Simulation summary

## [Au(C2H8N2)(OH)] species in an aqueous medium, linear, singlet, ligand bound by 1 amine N; ligand, in any protonation state: ethylenediamine
ωB97M-V/SMD//B3LYP-D4 with no outer waters results
Wiberg bond order from Au to the ligand's amine N: 0.40
Wiberg bond order from Au to hydroxide: 0.42